Calculated properties

harmonic transition-state theory on optB88-vdW//rev-vdW-DF2 gives the decomposition of surface-bound WOI3 to surface-bound WI3 and oxygen adatom on W(110) (remark: the same calculation in rev-vdW-DF2 missed its lab check on barriers; a bond is so stretched that an adsorbate may be little more than its pieces; further bonds break past the saddle) a lg(k_rev/s⁻¹) at 300 °C, site-normalised, unit coverages of 4.3.